crystal  space group  case  method  result
TiNi4Ga  F-43m, no. 216  -  PET-OMat-S (machine-learned potential)  bulk modulus B 178 GPa
Ga2Se3  I41md  +2.4% biaxial strain in the (001) plane  SOGGA  E_strained − E_unstrained 6.281 meV/atom; ⟨σ_∥⟩ (tension positive) 1.591 GPa